crystal	symmetry	case	functional	remark	ordinary Hall effect (OHE) coefficient in a weak a-axis magnetic field at 295 K (negative for electrons) [×10⁻¹⁰ m³/C]	low-field ordinary Hall constant at 295 K for a field applied along the b direction (positive if hole-like) [×10⁻¹⁰ m³/C]	normal Hall coefficient at 295 K in a weak magnetic field parallel to c (negative for n-type conduction) [×10⁻¹⁰ m³/C]	orientationally averaged weak-field ordinary Hall coefficient at 295 K [×10⁻¹⁰ m³/C]
calcium platinum germanide CaPtGe	Pnma	after r2SCAN structural relaxation, unit cell with b < a < c	r2SCAN + Boltzmann transport with a constant mean free path	this method missed its lab check; a component's sign depends on the scattering that is assumed; the bands' parts of the mean Hall coefficient nearly cancel, so unequal scattering could change even its sign	4.36	-0.273	-2.72	0.454
hafnium nickel silicide Hf₃Ni₂Si₃	Cmcm	structure optimized with r2SCAN, axes chosen so that c > b > a	r2SCAN + Boltzmann transport with a constant mean free path	this method missed its lab check	-1.01	1.75	6.44	2.40